| Formula | Case | Functional | Remark | Result |
|---|---|---|---|---|
| (101) surface of α-cristobalite SiO2 with a single-silanol density of 4.9 nm⁻² | C atom (bonded to 3 H and Ga; one of 3 alike) of intact adsorbed GaMe3, coverage 0.61 per nm² | PBEsol ΔSCF on r²SCAN+rVV10 geometries | its lab check passed, but had no case like this | C 1s BE (vs. E_vac of the adsorbate-free surface, one-point calibration to experiment) 288.88 eV |
| low-density amorphous InGaZnO4 (4.75 g/cm³) | O atom (bonded to 2 In and 2 Zn; 3.77 Å from the defect) at an O vacancy holding one H (charge +1; as H on metal; the missing O was bonded to 2 In, 1 Ga and 1 Zn; nearest metals Zn at 2.1 Å, Ga at 2.2 Å, In at 2.6 Å, In at 2.7 Å and Ga at 3.3 Å) | r2SCAN meta-GGA | such values missed their lab check; a learned potential made the glass | oxygen-17 quadrupolar coupling C_Q 2.83 MHz; asymmetry parameter η of the electric field gradient tensor 0.39 |